Simulation summary

| formula | case | method | remark | Ru 3d5/2 BE (vs. EF, one-point calibration to experiment) [eV] | Ru 3d5/2 binding energy shift relative to the substrate peak [eV] |
|---|---|---|---|---|---|
| Ru(0001)-(2×2) with 0.25 ML of O in hcp sites | surface Ru atom (bonded to H and 9 Ru, and to N and Si of the adsorbate; 1.1 Å below the adsorbate-free surface's top heavy atom; one of 2 alike) beside reacted trisilylamine (split into H4NSi3 (on O and Ru) and 5 × H (on Ru)), at a coverage of 0.99/nm² | RPBE ΔSCF on r2SCAN+rVV10 geometries | its lab check passed, but had no case like this; other products may be lower | 279.92 | -0.08 |